{"compound": "TiHfN (11-20) surface", "space_group": "P3m1", "system": "15.5 Å thin film", "method": "r²SCAN", "⟨d_NN⟩ [Å]": 2.104, "film thickness measured between the outermost atomic centers [Å]": 14.10, "separation of the closest pair of atoms [Å]": 1.939}